| Compound | Space group | Case | Theory | Remark | Result |
|---|---|---|---|---|---|
| silicon (100)-(2×1) with a single chlorine on each dimer atom | - | etch step (*Si)SiCl3 + Cl2(g) → *SiCl + SiCl4(g) (Cl2 breaking the last Si-Si back bond; once the site has reacted with 2 Cl2; Ge in place of one of the site's Si neighbours), 1.18 nm² surface cell | RPBE//r²SCAN+rVV10 | not checked against measurements; includes the strain of a crowded layer | reaction energy at infinite separation of both reactants and products -5.31 eV |
| Ru | P6_3/mmc | jump of one solute Si atom into a neighboring Ru vacancy, jump vector (1, 1, 0) in fractional coordinates, jump length 2.7 Å | r2SCAN | not checked against measurements | migration energy Em 0.55 eV |
| bare W(110) | - | surface W atom (bonded to H and 10 W; level with the adsorbate-free surface's top heavy atom; one of 4 alike) beside reacted H2S (split into S (on W) and 2 × H (on W)), coverage 0.88 per nm² | r²SCAN ΔSCF on r²SCAN+rVV10 geometries | its lab check passed, but had no case like this; other products may be lower | binding energy Eb of the tungsten 4f7/2 level with respect to the Fermi energy after calibration to one experimental line 31.20 eV; EB(W 4f7/2) − EB(substrate W 4f7/2) -0.19 eV; W 4f7/2 XPS shift due to initial-state effects, measured from the substrate's own peak -0.06 eV; W 4f7/2 XPS shift due to final-state effects, measured from the substrate's own peak -0.13 eV |
| native oxide of Co metal (wurtzite CoO(0001) model, 5.7 bridging OH groups per nm²) | - | full inhibitor layer of aniline (bound by aniline + OH* → C6H6N* + H2O), inhibitor coverage 3.6 nm⁻² (molecules), 1.40 nm² cell | r²SCAN+rVV10 | this method missed its lab check on layers' densities and losses | mean reaction energy, ΔE_rxn, per molecule 0.00 eV |
| Heusler Ga2LiRh | - | - | r²SCAN + Boltzmann transport | this method missed its lab check | electron-phonon resistivity ρe-ph at T = 295 K 16.5 μΩ-cm; electron-phonon resistivity ρe-ph at T = 373 K 21.1 μΩ-cm; electron-phonon resistivity ρe-ph at T = 673 K 38.3 μΩ-cm |
| 4-formula-unit perovskite SrTiO3 cell containing 2 In in place of Ti and 1 vacant O site | - | zero-stress geometry with Cm symmetry, lowest-energy atomic arrangement found, axes chosen so that apc ≤ bpc ≤ cpc | PBEsol on r²SCAN+rVV10 geometries | not checked against measurements | mean Born effective charge Z*aa of Sr 2.55 e; bb component of the Born effective charge tensor averaged over Sr sites 2.51 e; avg. Sr Born effective charge (BEC, cc component) 2.48 e; mean Born effective charge Z*aa of In 3.79 e; bb component of the Born effective charge tensor averaged over In sites 3.32 e; avg. In Born effective charge (BEC, cc component) 3.35 e |
| bixbyite In2O3 | - | Al replacing In, In site with S6 symmetry, charge state +2, free-carrier scattering neglected | PBEsol (partly with r²SCAN force constants) + T-matrix and Boltzmann transport | the same calculation in r2SCAN missed its lab check on dopants that give free carriers; the defect's scattering is probably a little low; rough, as an atom is too loosely held to be harmonic | lattice contribution to the thermal conductivity at room temperature with 1 × 10¹⁷ defects per cm³ 12.8 W m⁻¹ K⁻¹; kL (300 K, defect conc. 1e18 cm⁻³) 12.7 W m⁻¹ K⁻¹; lattice thermal conductivity at room temperature for a defect concentration of 1 × 10¹⁹ cm⁻³ 12.1 W m⁻¹ K⁻¹; κ_latt(300 K) at a defect concentration of 1×10²⁰ cm⁻³ 9.11 W m⁻¹ K⁻¹ |
| gas-phase dissociation AlMe(NEtMe) → Al(NEtMe) + CH3 | - | - | B2GP-PLYP-D3(BJ)//ωB97X-D3(BJ) | not checked against measurements | 0 K bond dissociation energy 1.63 eV |